Simulation summary

## zinc blende SiSn, +2% uniaxial strain along [111], other dimensions held
PBE results
remark: doubtful: the gap is so narrow that the bands may be inverted
mean electron effective mass: 0.02 electron masses

## cubic TiNbMo2 (Fm-3m)
MACE-MPA-0 (machine-learned potential) results
shear modulus (Hill average): 36.36 GPa
Young's modulus (Hill average): 102.3 GPa
elastic constant C11: 317.0 GPa
elastic constant C12: 114.7 GPa
elastic constant C44: 15.26 GPa
Poisson's ratio (Hill average): 0.406

## Sc2InGaSe6 (R3), +3% biaxial strain in the (0001) plane
HSE06 results
theoretical smallest direct gap: 1.405 eV

## trigonal Mg2ZnO3 (P-3m1), +1.6% uniaxial strain along [1-100], other dimensions held
PBE+D3 results
theoretical smallest direct gap: 3.160 eV

## epsilon-HFeO2 (Pmn21)
r2SCAN results
largest spin moment on one atom: 3.951 μB
experiment: HFeO2 (α (goethite), Pnma): ordered moment = 4 μB (for Fe)

## LaNdCuO4 (I4mm), -1.6% uniaxial strain along [110]
PBE results
net magnetic moment: 0.40 μB per atom

## rhombohedral AlNi (R-3m)
LDA results
remark: without LO-TO splitting
highest zone-center phonon frequency: 373 cm⁻¹

## rhombohedral Al2PAs (R3m), -0.5% biaxial strain in the (0001) plane
LDA results
energy relative to the unstrained cell: 0.574 meV/atom
mean in-plane stress, positive in tension: -0.897 GPa